r2SCAN meta-GGA run on amorphous 4:1:1 indium-gallium-zinc oxide, In atom (bonded to 5 O at 2.08 to 2.25 Å), quenched, defect-free, sample ID 2 (remark: such values missed their lab check, which had only other elements; a learned potential made the glass; the sign means little, as η is near 1) finished: ¹¹⁵In quadrupolar coupling constant C_Q = -136 MHz, η (EFG) = 0.91
r2SCAN meta-GGA run on amorphous In-Ga-Zn oxide (In:Ga:Zn = 4:2:3), In atom (bonded to 6 O at 2.03 to 2.37 Å), defect-free, quenched sample 1 (remark: such values missed their lab check, which had only other elements; a learned potential made the glass) finished: ¹¹⁵In quadrupolar coupling constant C_Q = -308 MHz, η (EFG) = 0.43
r2SCAN meta-GGA run on low-density a-InGaZnO4 model with ρ = 5.53 g·cm⁻³, In atom (bonded to 5 O; 3.84 Å from the defect) at an O vacancy holding two H (charge 0; as two H on metals; the missing O was bonded to 2 In, 1 Ga and 1 Zn; nearest metals Ga at 1.7 Å, Zn at 2.1 Å, In at 2.5 Å, In at 2.8 Å and Ga at 2.9 Å) (remark: such values missed their lab check, which had only other elements; a learned potential made the glass) finished: ¹¹⁵In quadrupolar coupling constant C_Q = 326 MHz, η (EFG) = 0.69
HSE06 on r²SCAN geometries run on amorphous 1:2:1 indium-gallium-zinc oxide, In atom (bonded to 5 O; 3.84 Å from the defect) at an O vacancy holding two H (charge +2; as one H on metal and a hydroxyl; the missing O was bonded to 1 In, 2 Ga and 1 Zn; nearest metals Ga at 1.7 Å, Ga at 2.2 Å, In at 2.4 Å, Zn at 2.5 Å and Zn at 3.6 Å) (remark: such values missed their lab check, which had only other elements; a learned potential made the glass) finished: ¹¹⁵In quadrupolar coupling constant C_Q = 254 MHz
HSE06 on r²SCAN geometries run on non-crystalline In-Zn oxide of metal composition In:Zn = 1:1, In atom (with a share of the trapped electrons; neighbours O at 2.12, 2.13, 2.17, 2.23 and 2.28 Å; nearest metal Zn at 2.82 Å; 2.1 Å from the defect) at an O vacancy (charge 0; the missing O was bonded to 3 In and 1 Zn; nearest metals Zn at 1.9 Å, In at 2.1 Å, In at 2.2 Å, In at 2.7 Å and Zn at 3.3 Å) (remark: such values missed their lab check, which had only other elements; a learned potential made the glass; the structure isn't a minimum in HSE06; it may ionize in a larger cell) finished: ¹¹⁵In quadrupolar coupling constant C_Q = 116 MHz, η (EFG) = 0.47
r²SCAN with semicore states run on amorphous 2:2:1 indium-gallium-zinc oxide, In atom (bonded to 6 O at 2.00 to 2.44 Å), quenched, defect-free, sample ID 1 (remark: such values missed their lab check, which had only other elements; a learned potential made the glass) finished: ¹¹⁵In quadrupolar coupling constant C_Q = 234 MHz
LAK on r²SCAN geometries run on amorphous 5:1:3 indium-gallium-zinc oxide, In atom (bonded to 6 O at 2.11 to 2.33 Å), quenched, defect-free, sample ID 4 (remark: such values missed their lab check, which had only other elements; a learned potential made the glass) finished: ¹¹⁵In quadrupolar coupling constant C_Q = 220 MHz
LAK on r²SCAN geometries run on amorphous 1:3:2 indium-gallium-zinc oxide, In atom (bonded to 5 O at 2.08 to 2.26 Å), quenched, defect-free, sample ID 1 (remark: such values missed their lab check, which had only other elements; a learned potential made the glass) finished: ¹¹⁵In quadrupolar coupling constant C_Q = -277 MHz
HSE06 on r²SCAN geometries run on non-crystalline In-Ga oxide of metal composition In:Ga = 1:1, In atom (bonded to 6 O at 2.09 to 2.32 Å), quenched, defect-free, sample ID 1 (remark: such values missed their lab check, which had only other elements; a learned potential made the glass) finished: ¹¹⁵In quadrupolar coupling constant C_Q = 265 MHz
HSE06 on r²SCAN geometries run on amorphous 2:1:1 indium-gallium-zinc oxide, In atom (bonded to 6 O; 2.71 Å from the defect) at interstitial H (charge -1; as a hydroxyl; nearest metals Ga at 2.4 Å, In at 2.7 Å, In at 2.9 Å, Zn at 2.9 Å and In at 3.1 Å) (remark: such values missed their lab check, which had only other elements; a learned potential made the glass; the structure isn't a minimum in HSE06; it may ionize in a larger cell; metals trap two of the electrons, and in HSE06 such forms are almost never as stable as charge +1; includes a lasting rearrangement of the glass) finished: ¹¹⁵In quadrupolar coupling constant C_Q = -99 MHz
HSE06 on r²SCAN geometries run on amorphous In2O3, In atom (neighbours O at 2.04, 2.06, 2.12, 2.19 and 2.43 Å; nearest metal In at 3.13 Å; 2.64 Å from the defect) at an O vacancy (charge +2; the missing O was bonded to 4 In; nearest metals In at 2.5 Å, In at 2.6 Å, In at 2.6 Å, In at 2.8 Å and In at 3.3 Å) (remark: such values missed their lab check, which had only other elements; a learned potential made the glass) finished: ¹¹⁵In quadrupolar coupling constant C_Q = -338 MHz, η (EFG) = 0.75
r2SCAN meta-GGA run on non-crystalline In-Ga oxide of metal composition In:Ga = 2:1, In atom (bonded to 5 O at 2.03 to 2.16 Å), quenched, defect-free, sample ID 2 (remark: such values missed their lab check, which had only other elements; a learned potential made the glass) finished: ¹¹⁵In quadrupolar coupling constant C_Q = 287 MHz, η (EFG) = 0.32